First-principles data

Crystal & Symmetry & System & Theory & Remark & Result \\
\hline
Al1 Ga1 La1 Pd1(11-20) surface & #160 & 6.4 Å thick layer & r²SCAN+SOC & - & DOS within ~0.2 eV of EF 0.822 states/eV per atom \\
S1 Sc1 Zr1 & #129 & - & PBEsol & - & DOS within ~0.4 eV of EF 0.798 states/eV per atom \\
PdNi3In6 & P3m1 & neutral In vacancy (site 4 of 6), 30-atom cell, from the pure elements & HSE06 & doubtful: it includes the strain energy of another functional's geometry & formation energy 1.7 eV \\
CoNi2Cu2Al5 & P4mm & (110) surface, 4.1 Å film & HSE06 & - & calculated band gap 0.0 eV \\
Ge5 Sn1(001) surface & #11 & H-capped slab of thickness 10.1 Å & HSE06 & - & CBM depth below vacuum 4.1 eV \\
Al2 Cu3 Mo1 & #5 & - & EAM (force field) & doubtful: it relaxed to a cell whose proportions differ from the given one's by over 8% & B0 87 GPa \\
Ag1 Cu1 Ir1 Mg3 Y3 & #143 & neutral vacant magnesium site, 27-atom supercell, referenced to the pure elements & r2SCAN & - & formation energy 1.5 eV \\
Cr1 Cs1 Se2(11-20) surface & #166 & 5.8 Å thick layer & PBEsol & - & maximum local spin moment 3.040 Bohr magnetons \\